Computed values

According to r2SCAN+rVV10, a C atom (in C10H10O3Sc; bonded to H, 2 C and Sc; C-C 1.41 to 1.42 Å, C-Sc 2.45 Å; one of 5 alike) of the adsorbed product of the step O-Sc(C5H5)2* + O3 → O-Sc(C5H5)(C5H5O3)* (earlier: ScCp3 binds at O-H and loses Cp as CpH) on α-cristobalite SiO2(101) surface with 4.9 single silanol groups per nm² (adsorbed at a surface density of 0.61 × 10¹⁴ per cm²) (remark: the product may have lower forms) has a bond length d(C-H) of 1.08 angstrom and a vertical distance above the highest heavy atom of the adsorbate-free surface of 2.6 angstrom.
At the r2SCAN+rVV10 level, a C atom (bonded to 3 H and C; one of 4 alike) of intact adsorbed Zr(NEtMe)4 on bare monoclinic ZrO2(-111) (coverage 0.75 per nm²) shows a bond length d(C-H) of 1.09 angstrom, a C-C bond distance of 1.53 angstrom and a vertical distance above the highest heavy atom of the adsorbate-free surface of 3.0 angstrom.
At the r2SCAN+rVV10 level, a C atom (in C4H10Ga; bonded to 3 H and C; one of 2 alike) of reacted GaEt3 (split into C4H10ClGa (with Cl from the slab, on Cl) and C2H5 (on Ge)) on Si0.5Ge0.5(100)-(2×1), with one Cl on each dimer atom (coverage 0.82 per nm²) (remark: one random arrangement of the alloy; other products may be lower) shows a bond length d(C-H) of 1.09 angstrom, a C-C bond distance of 1.53 angstrom and a vertical distance above the highest heavy atom of the adsorbate-free surface of 2.8 angstrom.
At the r2SCAN+rVV10 level, a C atom (bonded to 3 H and O) of intact adsorbed MeOH on bare amorphous HfO2 (coverage 0.84 per nm²) (remark: one small patch, and a learned potential made the glass; at best metastable, as a reacted form is lower) shows a bond length d(C-H) of 1.09 angstrom, a bond length d(C-O) of 1.44 angstrom and a vertical distance above the highest heavy atom of the adsorbate-free surface of 0.9 angstrom.
According to r2SCAN+rVV10, a C atom (bonded to 2 H and 2 C) of intact adsorbed (3-aminopropyl)triethoxysilane on amorphous Al2O3 with 7.2 OH per nm² (coverage 0.45 per nm²) (remark: one small patch, and a learned potential made the glass; the surface is metastable, as it has a lower form) has a bond length d(C-H) of 1.09 angstrom, a min. C-C bond distance of 1.52 angstrom, a largest bonded C–C distance of 1.54 angstrom and a vertical distance above the highest heavy atom of the adsorbate-free surface of 0.7 angstrom.
At the r2SCAN+rVV10 level, a C atom (in a molecule with no bond to the surface; bonded to 3 H and C; one of 2 alike) of intact adsorbed Ru(EtCp)2 on β-Si3N4(0001) surface with 6.0 NH2 and 6.0 NH groups per nm² (adsorbed at a surface density of 0.67 × 10¹⁴ per cm²) shows a bond length d(C-H) of 1.09 angstrom, a C-C bond distance of 1.53 angstrom and a vertical distance above the highest heavy atom of the adsorbate-free surface of 2.9 angstrom.
At the r2SCAN+rVV10 level, a C atom (in CH3Al; bonded to 3 H and Al) of reacted AlHMe2 (split into CH3Al (on Co), H (on Co) and CH3 (on Co)) on bare Co(0001) (coverage 1.19 per nm²) (remark: other products may be lower) shows a bond length d(C-H) of 1.09 angstrom, a bond length d(C-Al) of 1.94 angstrom and a vertical distance above the highest heavy atom of the adsorbate-free surface of 3.9 angstrom.
According to r2SCAN+rVV10, a C atom (bonded to 3 H and C; one of 4 alike) of intact adsorbed Hf(NEtMe)4 on InGaZnO4 (amorphous, 6.9 surface OH per nm²) (adsorbed at a surface density of 0.43 × 10¹⁴ per cm²) (remark: one small patch, and a learned potential made the glass; the surface is metastable, as it has a lower form; at best metastable, as a reacted form is lower) has a bond length d(C-H) of 1.09 angstrom, a C-C bond distance of 1.53 angstrom and a vertical distance above the highest heavy atom of the adsorbate-free surface of 5.0 angstrom.
At the r2SCAN+rVV10 level, a C atom (bonded to 3 H and C; C-C 1.53 Å; one of 3 alike) of intact adsorbed SiH3(NiPr2) on bare GaN(10-10) (coverage 1.01 per nm²) (remark: at best metastable, as a reacted form is lower) shows a bond length d(C-H) of 1.09 angstrom and a vertical distance above the highest heavy atom of the adsorbate-free surface of 3.7 angstrom.
According to r2SCAN+rVV10, a C atom (in C3H10NOSn; bonded to 3 H and Sn) of the adsorbed product of the step O-SnMe(NMe2)2* + H2O → O-SnMe(NMe2)(OH)* + HNMe2 (earlier: SnMe(NMe2)3 binds at O-H and loses NMe2 as HNMe2) on hydroxylated wurtzite ZnO(0001), with 5.6 bridging OH per nm² (coverage 0.92 per nm²) (remark: the slab has an unscreened polarization field; the product may have lower forms) has a bond length d(C-H) of 1.09 angstrom, a bond length d(C-Sn) of 2.14 angstrom and a vertical distance above the highest heavy atom of the adsorbate-free surface of 3.4 angstrom.
At the r2SCAN+rVV10 level, a C atom (bonded to 3 H and C; one of 6 alike) of intact adsorbed SiH2(NHtBu)2 on bare, distorted (100) surface of cubic TaN (adsorbed at a surface density of 0.65 × 10¹⁴ per cm²) (remark: the thin slab distorts; the surface is metastable, as it has a lower form) shows a bond length d(C-H) of 1.09 angstrom, a C-C bond distance of 1.52 angstrom and a vertical distance above the highest heavy atom of the adsorbate-free surface of 3.2 angstrom.
According to r2SCAN+rVV10, a C atom (bonded to H and 2 C, and to Ir of the surface; C-C 1.45 to 1.50 Å, C-surface Ir 2.18 Å) of intact adsorbed Ir(acac)3 on clean Ir(111) surface (adsorbed at a surface density of 0.63 × 10¹⁴ per cm²) has a bond length d(C-H) of 1.10 angstrom and a vertical distance above the highest heavy atom of the adsorbate-free surface of 2.1 angstrom.